Computed values

TaSn2SSe5 [Cm], neutral Li interstitial, 27-atom cell | rVV10 | near-Fermi-level density of states (DOS, window half-width ≈ 0.4 eV) 0.308 states/eV per atom
Nb3B2 [P4/mbm], Ti_Nb defect (6-fold site), 1 in every 18 substituted | r2SCAN meta-GGA | near-Fermi-level density of states (DOS, window half-width ≈ 0.4 eV) 0.327 states/eV per atom
Sc2PdCuAl4 [Amm2] | DFT-LDA | near-Fermi-level density of states (DOS, window half-width ≈ 0.4 eV) 0.388 states/eV per atom
NbWS2Se2 [Cm], As_S defect (site 3 of 4), 1 in every 8 substituted | rVV10 (remark: doubtful: it relaxed to a cell whose proportions differ from the given one's by over 8%) | near-Fermi-level density of states (DOS, window half-width ≈ 0.4 eV) 0.520 states/eV per atom
Pt3AgCu8 [Pmmm], Cd_Cu defect (site 4 of 5), 1 in every 32 substituted | DFT (PBEsol) | near-Fermi-level density of states (DOS, window half-width ≈ 0.4 eV) 0.433 states/eV per atom
RhGa4Al [I4/mcm], Fe substituting for Al, 25% Fe | LDA (VWN) | near-Fermi-level density of states (DOS, window half-width ≈ 0.4 eV) 0.434 states/eV per atom | spin polarization near the Fermi level -10.20 % | net spin magnetization integrated over the cell 2.281 μB | max. atomic spin moment ms 2.352 μB
WAl4 [P1], Co_Al defect (site 5 of 7), 1 in every 24 substituted | AM05 | near-Fermi-level density of states (DOS, window half-width ≈ 0.4 eV) 0.430 states/eV per atom
Pt2Pd3 [I4/mmm] | r2SCAN+SOC | near-Fermi-level density of states (DOS, window half-width ≈ 0.4 eV) 1.499 states/eV per atom
Mg8YAg4 [C2/m], Li substituting for Mg (12-fold site), 1 in 16 | rev-vdW-DF2 | near-Fermi-level density of states (DOS, window half-width ≈ 0.4 eV) 0.493 states/eV per atom
Zr3TiW2Si4 [Amm2] | DFT (PBEsol) | near-Fermi-level density of states (DOS, window half-width ≈ 0.4 eV) 0.406 states/eV per atom | shear modulus (VRH average) 120.6 GPa | aggregate Young's modulus Y (VRH) 297.1 GPa | highest zone-center phonon frequency of the computed cell 478.3 cm-1 | energy of mixing ΔE_mix (reference states: Ti2WSi2 and Zr2WSi2, both in space group P4/mbm) 18.76 meV per atom | Poisson's ratio (Voigt–Reuss–Hill average) 0.232
MoIrCo2 [P4/mmm], Ag substituting for Ir, 1 in 8 | DFT (PBEsol) | near-Fermi-level density of states (DOS, window half-width ≈ 0.4 eV) 1.033 states/eV per atom | spin polarization near the Fermi level 1.79 % | net spin magnetization integrated over the cell 3.971 μB | max. atomic spin moment ms 0.333 μB
PtCu6Zn [P4/mmm], neutral Zn_Cu defect (site 1 of 2), simulation box of 32 atoms | DFT (PBEsol) | near-Fermi-level density of states (DOS, window half-width ≈ 0.4 eV) 0.287 states/eV per atom
Y4AlSe2 [Cmcm] | HSE06 hybrid DFT | near-Fermi-level density of states (DOS, window half-width ≈ 0.4 eV) 0.547 states/eV per atom
Zr2TaNb3N6 [Pm] | HSE06 hybrid DFT | near-Fermi-level density of states (DOS, window half-width ≈ 0.4 eV) 0.260 states/eV per atom
Y2ScGa6 [P-31m], neutral Ga_Sc defect, simulation box of 54 atoms | HSE12 | near-Fermi-level density of states (DOS, window half-width ≈ 0.4 eV) 0.305 states/eV per atom
CrPt2Al [P4/mmm], neutral v_Cr defect, simulation box of 32 atoms | r2SCAN meta-GGA | near-Fermi-level density of states (DOS, window half-width ≈ 0.4 eV) 0.466 states/eV per atom | spin polarization near the Fermi level 39.10 % | net spin magnetization integrated over the cell 27.3 μB | max. atomic spin moment ms 3.514 μB
CaAu4Al8Si [P4mm] | r2SCAN-L | near-Fermi-level density of states (DOS, window half-width ≈ 0.4 eV) 0.275 states/eV per atom
TaWMoP3 [P-6m2], vanadium substitutional on molybdenum, 1 in every 6 substituted | r2SCAN+rVV10 | near-Fermi-level density of states (DOS, window half-width ≈ 0.4 eV) 0.408 states/eV per atom
Nb3Rh [Pm-3n], Mo_Rh defect, 1 in every 8 substituted | r2SCAN+rVV10 | near-Fermi-level density of states (DOS, window half-width ≈ 0.4 eV) 0.781 states/eV per atom
Hf3WPd4Si4 [Pm] | HSE12 | near-Fermi-level density of states (DOS, window half-width ≈ 0.4 eV) 0.285 states/eV per atom
GaSn15Si12Ge20 [P1] | AM05 | near-Fermi-level density of states (DOS, window half-width ≈ 0.4 eV) 0.110 states/eV per atom
ordered Zr0.5Ti0.5Te2 [P2/m], Ca_Ti defect, 1 in every 4 substituted | rVV10 | near-Fermi-level density of states (DOS, window half-width ≈ 0.4 eV) 0.370 states/eV per atom
MgTiGa2 [P4/mmm] | HSE06 hybrid DFT | near-Fermi-level density of states (DOS, window half-width ≈ 0.4 eV) 0.301 states/eV per atom
Pt2AuCu5 [I4/mmm], neutral v_Pt defect, simulation box of 32 atoms | r2SCAN+SOC | near-Fermi-level density of states (DOS, window half-width ≈ 0.4 eV) 0.388 states/eV per atom
CaAg5 [F-43m], neutral v_Ca defect, simulation box of 24 atoms | HSE06 hybrid DFT (remark: doubtful) | near-Fermi-level density of states (DOS, window half-width ≈ 0.4 eV) 0.233 states/eV per atom
D024 TiPt3 [P63/mmc], Na substituting for Pt (site 1 of 2), 2.78% Na | r2SCAN+D3(BJ)-ATM (remark: doubtful: the average over energy may be far from the value at the Fermi level itself, and can even change the other way) | near-Fermi-level density of states (DOS, window half-width ≈ 0.4 eV) 0.497 states/eV per atom
Sn4S3Se2Te3 [P3m1], neutral S_Sn defect (site 2 of 4), simulation box of 36 atoms | rVV10 | near-Fermi-level density of states (DOS, window half-width ≈ 0.4 eV) 0.359 states/eV per atom
Hf3Si2 [P4/mbm], Ru_Hf defect (4-fold site), 1 in every 24 substituted | vdW-DF-C09 | near-Fermi-level density of states (DOS, window half-width ≈ 0.4 eV) 0.638 states/eV per atom
K2PdNiH6 [P-3m1], Al_Ni defect, 1 in every 6 substituted | r2SCAN meta-GGA | near-Fermi-level density of states (DOS, window half-width ≈ 0.4 eV) 0.118 states/eV per atom | spin polarization near the Fermi level -13.60 %
Y3CuAl3Ge2 [P31m], neutral v_Y defect, simulation box of 27 atoms | HSE06 hybrid DFT | near-Fermi-level density of states (DOS, window half-width ≈ 0.4 eV) 0.344 states/eV per atom
Zr2V3Pt [P63/mmc] | HSE12 | near-Fermi-level density of states (DOS, window half-width ≈ 0.4 eV) 0.496 states/eV per atom
Ti3Nb2C4 [C2/m], B_C defect (next to 1 Nb and 5 Ti), 1 in every 12 substituted | HISS | near-Fermi-level density of states (DOS, window half-width ≈ 0.4 eV) 0.257 states/eV per atom